DFT results

At the transition-state theory on r²SCAN on r²SCAN+rVV10 geometries level, one H2 molecule in low-density non-crystalline SiO₂ (remark: not checked against measurements; the glass is a bond-switching model; may be far too high, as there is hardly a barrier; uncertain by an order of magnitude or more; a real film may be far more permeable; in some cells the top is approximate, as no saddle converged, or one of the path's saddles is unconfirmed, so the barrier may be too low) shows a log10 of the permeation coefficient in mol/(m·s·Pa) (low-pressure limit, 25 °C, median of 5 cells) of -13.3, a log10 of the permeation coefficient in mol/(m·s·Pa) (low-pressure limit, 200 °C, median of 5 cells) of -12.8, a log10 of the permeation coefficient in mol/(m·s·Pa) (low-pressure limit, 400 °C, median of 5 cells) of -12.5 and a log10 of the permeation coefficient in mol/(m·s·Pa) (low-pressure limit, 900 °C, median of 5 cells) of -12.1.
According to transition-state theory on r²SCAN+rVV10, one NH3 molecule in organosilicate glass (SiCOH) with two methyl groups to three Si (modelled as Si27C18O45H54) (at one cell's bottleneck, centred 1.74 Å from the nearest atom of the undisturbed glass, closest contact H to H 2.08 Å) (remark: not checked against measurements; the glass is a bond-switching model; a lower path may be missing; the top is approximate, as no saddle converged; uncertain by an order of magnitude or more; a real film may be far more permeable) has a log₁₀[P/(mol m⁻¹ s⁻¹ Pa⁻¹)] (that cell, dilute gas, 25 °C) of -17.4, a log₁₀[P/(mol m⁻¹ s⁻¹ Pa⁻¹)] (that cell, dilute gas, 200 °C) of -16.3 and a log₁₀[P/(mol m⁻¹ s⁻¹ Pa⁻¹)] (that cell, dilute gas, 400 °C) of -15.6.